First-principles data

Calculations on the (001) SiB$_{2}$C$_{4}$SOClF$_{27}$ surface in P1 with r2SCAN+D4 yield a surface energy of 0.07 J/m2.
Calculations on the (321) Nb$_{13}$Ge$_{3}$ surface in Fm$\bar{3}$ with DFT (r2SCAN) yield a surface energy of 2.39 J/m2.
With DFT (r2SCAN), we obtain for the (010) Tl$_{2}$Sb$_{2}$O(PO$_{4}$)$_{2}$ surface in Cm a surface energy of 0.21 J/m2.
Calculations on the (010) ordered InAs$_{0.25}$P$_{0.75}$ surface in Amm2 with r2SCAN+rVV10 yield a surface energy of 0.80 J/m2.
Calculations on the (011) ZnGaSnAs$_{3}$ surface in C222$_{1}$ with DFT (r2SCAN) yield a surface energy of 0.68 J/m2.
Calculations on the (012) CuGaGeSiAs$_{2}$P$_{2}$ surface in P1 with DFT (r2SCAN) yield a surface energy of 0.88 J/m2.
Calculations on the (20$\bar{2}$1) VPt$_{3}$ surface in P6$_{3}$/mmc with DFT (r2SCAN) yield a surface energy of 2.08 J/m2.
With r2SCAN+rVV10, we obtain for the (10$\bar{1}$2) B8 magnesium telluride surface a surface energy of 0.55 J/m2.
Calculations on the (101) GdNbO$_{3}$ surface in Pca2$_{1}$ with DFT (r2SCAN) (remark: may be polar) yield a surface energy of 1.72 J/m2.
Calculations on the (010) Hf$_{2}$Zr$_{2}$Os$_{2}$PdPtSb$_{4}$ surface in C2 with DFT (r2SCAN) (remark: may be polar) yield a surface energy of 1.86 J/m2.
Calculations on the (310) Lu$_{2}$Sc$_{4}$SiS$_{5}$ surface in Cmcm with DFT (r2SCAN) yield a surface energy of 1.00 J/m2.
Calculations on the (01$\bar{1}$8) Tl$_{2}$SnSe$_{2}$ surface in R$\bar{3}$m with r2SCAN+rVV10 yield a surface energy of 0.29 J/m2.